Q: What does DFT (PBEsol) give for O_i⁰ in ordered Al0.25In0.75N [P-43m, no. 215] (32-atom cell)?
A: The calculated largest Eg near the Fermi energy is 0.233 eV and the calculated occupied-unoccupied gap is 0.233 eV.

Q: What does GFN1-xTB (tight binding) give for B_P⁰ (site 2 of 2) in B3N2P [Cm, no. 8] (36-atom cell)?
A: The calculated largest Eg near the Fermi energy is 2.363 eV and the calculated occupied-unoccupied gap is 0.000 eV.

Q: What does DFT (PBE) give for Al5BP6 [Cm]?
A: The calculated largest Eg near the Fermi energy is 1.241 eV and the calculated occupied-unoccupied gap is 1.241 eV.

Q: What does HSE06 hybrid DFT give for thallium bismuth ditelluride (TlBiTe2) [R-3m, no. 166]?
A: The calculated largest Eg near the Fermi energy is 0.919 eV and the calculated occupied-unoccupied gap is 0.919 eV.